Pb2Si2Ge3C in Fmm2
functional: MACE-MPA-0 (machine-learned potential)
remark: doubtful: the cell and its end members may not have kept one structure
energy of mixing from PbSiGe2 and PbSiC2 in the P-4m2 structure: 36.26 meV/atom